Calculated properties

We ran r²SCAN on substitutional silver on the silicon site (AgSi) in rutile-type O2Si (1 out of 8) (remark: doubtful) and found that its net spin moment of the cell is 0.500 μB and its largest spin moment on one atom is 0.206 μB.